DFT results

Formula  Space group  Theory  Result
ErZn3  #62  r2SCAN  C11 117 GPa; C12 61.7 GPa; C13 66.4 GPa; C22 156 GPa; C23 47.7 GPa; C33 142 GPa
LaY7O12  C2/c  r2SCAN  main component V_zz of the EFG tensor at La 26.7 ×10²¹ V/m²; lanthanum electric field gradient (EFG) asymmetry parameter 0.10; magnitude of e²qQ/h at the La site 133 MHz; highest NQR transition frequency for La 28.5 MHz